According to r2SCAN+U, MnCaO<sub>2</sub> (Fd-3m) has a largest atomic moment of 4.32 μB, a magnetisation of 0.00 T and a lead of parallel spins over the best other order of -11.8 meV per magnetic atom.